| Compound | Case | Functional | Remark | Result |
|---|---|---|---|---|
| a-InGaZnO4 obtained at a quenching rate of 3 K ps⁻¹ | O atom (bonded to 1 In, 1 Ga and 1 Zn; 2.93 Å from the defect) at an O vacancy holding one H (charge +1; as H on metal; the missing O was bonded to 1 In, 1 Ga and 2 Zn; nearest metals Zn at 1.8 Å, In at 2.2 Å, Zn at 2.3 Å, Zn at 3.0 Å and Ga at 3.1 Å) | LAK on r2SCAN geometries | such values missed their lab check; a learned potential made the glass | ¹⁷O quadrupole coupling constant (C_Q) 5.11 MHz |
| amorphous 2:1:3 indium-gallium-zinc oxide | O atom (bonded to 1 In, 1 Ga and 2 Zn at 1.84 to 2.19 Å) (the higher in coupling of 2 such), defect-free, quenched sample 2 | r2SCAN | such values missed their lab check; a learned potential made the glass | ¹⁷O quadrupole coupling constant (C_Q) 2.11 MHz; asymmetry η_Q of the quadrupole coupling tensor 0.34 |
| a-InZnO (In:Zn = 1:1) | O atom (bonded to 2 In and 2 Zn; 3.64 Å from the defect) at an O vacancy holding two H (charge +2; as one H on metal and a hydroxyl; the missing O was bonded to 3 In and 1 Zn; nearest metals Zn at 1.9 Å, In at 2.2 Å, In at 2.2 Å, In at 2.7 Å and Zn at 3.3 Å) | r2SCAN | such values missed their lab check; a learned potential made the glass; the structure isn't a minimum in HSE06 | ¹⁷O quadrupole coupling constant (C_Q) -1.69 MHz; asymmetry η_Q of the quadrupole coupling tensor 0.50 |
| amorphous 3:1:1 indium-gallium-zinc oxide | O atom (bonded to 3 In and 1 Ga at 1.89 to 2.20 Å), defect-free, quenched sample 1 | r2SCAN | such values missed their lab check; a learned potential made the glass | ¹⁷O quadrupole coupling constant (C_Q) -2.40 MHz; asymmetry η_Q of the quadrupole coupling tensor 0.33 |